Formula	Symmetry	Case	Theory	Remark	Result
sudovikovite (platinum diselenide)	-	Ir substituting for Pt, substituted fraction x = 1/18	r²SCAN+rVV10	-	mean density of states in a window of roughly ±0.4 eV centred on EF 0.161 states/eV per atom
orthorhombic Ta4Re3Ir	Pmmm, #47	-	hybrid DFT (HSE06)	-	mean density of states in a window of roughly ±0.4 eV centred on EF 0.461 states/eV per atom; VRH shear modulus G 150.1 GPa; E_VRH 386.7 GPa; highest phonon frequency at q = 0 for the cell used in the calculation 213.8 1/cm; Hill-averaged Poisson ratio 0.288; speed of sound (longitudinal, polycrystalline) 5.148 km s⁻¹
C15 TaCr2	-	Ag substituting for Ta, substituted fraction x = 1/8	DFT-PBEsol	-	mean density of states in a window of roughly ±0.4 eV centred on EF 0.896 states/eV per atom
monoclinic HfZr2TaS8	C2/m, #12	Se substituting for S (site 3 of 4), substituted fraction x = 1/16	rVV10	-	mean density of states in a window of roughly ±0.4 eV centred on EF 0.310 states/eV per atom
hexagonal Sc2S	P63mc, #186	-	hybrid DFT (HSE06)	-	mean density of states in a window of roughly ±0.4 eV centred on EF 0.722 states/eV per atom
Pt2PdAl	P4/mbm	Co substituting for Pt, 1 in 16	DFT (r2SCAN)	-	mean density of states in a window of roughly ±0.4 eV centred on EF 0.495 states/eV per atom; degree of spin polarisation around EF -8.14 %; net spin magnetization integrated over the cell 3.068 μ_B; largest local magnetic moment (spin contribution) 2.056 μ_B
monoclinic Ba3Rh7B2	C2/m, #12	neutral Rh vacancy (6-fold site), 36-atom supercell	HISS	-	mean density of states in a window of roughly ±0.4 eV centred on EF 0.415 states/eV per atom
rhombohedral Pt3Pd5	R-3m, #166	Ni substituting for Pd (site 3 of 3), substituted fraction x = 1/20	WC	-	mean density of states in a window of roughly ±0.4 eV centred on EF 1.630 states/eV per atom; degree of spin polarisation around EF -9.65 %; net spin magnetization integrated over the cell 5.544 μ_B; largest local magnetic moment (spin contribution) 1.014 μ_B
InAlNSb	P3m1	neutral Al-on-In antisite, 36-atom cell	DFT (r2SCAN)	-	mean density of states in a window of roughly ±0.4 eV centred on EF 0.212 states/eV per atom
cubic Cu3AsS4	P-43m, #215	Zn substituting for As, substituted fraction x = 1/8	DFT-PBEsol	-	mean density of states in a window of roughly ±0.4 eV centred on EF 0.437 states/eV per atom
YMn7O12	Im-3	Pt substituting for Mn (4-fold site), 1 in 14	DFT-PBEsol	not the ground state	mean density of states in a window of roughly ±0.4 eV centred on EF 0.422 states/eV per atom; degree of spin polarisation around EF -14.01 %; net spin magnetization integrated over the cell 49.47 μ_B; largest local magnetic moment (spin contribution) 3.455 μ_B
tetragonal MgHfRh4Zn2	P4/mmm, #123	neutral Mg vacancy, 32-atom supercell	vdW-DF3-opt1	-	mean density of states in a window of roughly ±0.4 eV centred on EF 0.520 states/eV per atom